Simulation summary

C11H11F3O4 (C2)
functional: r²SCAN+rVV10
number of 2p electrons per carbon atom in filled states: 2.5
occupied C 2p band center relative to the valence band maximum: -5.41 eV
number of 1s electrons per hydrogen atom in filled states: 0.6
occupied H 1s band center relative to the valence band maximum: -5.86 eV
number of 2p electrons per oxygen atom in filled states: 4.6
occupied O 2p band center relative to the valence band maximum: -4.23 eV

Ba5IrBi2 (Pnma)
functional: r²SCAN+rVV10
number of 6p electrons per bismuth atom in filled states: 4.9
centroid of the occupied Bi 6p PDOS (EF = 0): -1.69 eV

AgLa3GeSe7 (P6_3)
functional: r²SCAN+rVV10
number of 4d electrons per silver atom in filled states: 9.8
occupied Ag 4d band center relative to the valence band maximum: -3.82 eV
number of 5d electrons per lanthanum atom in filled states: 1.8
number of 4f electrons per lanthanum atom in filled states: 0.2
occupied La 4f band center relative to the valence band maximum: -1.27 eV
number of 4s electrons per germanium atom in filled states: 1.3

NiAg2Sr2O2Se2 (I4/mmm)
functional: r²SCAN
number of 4d electrons per silver atom in filled states: 9.9
occupied Ag 4d band center relative to the valence band maximum: -4.07 eV
number of 3d electrons per nickel atom in filled states: 8.3
occupied Ni 3d band center relative to the valence band maximum: -2.18 eV
number of 2p electrons per oxygen atom in filled states: 5.3
occupied O 2p band center relative to the valence band maximum: -2.54 eV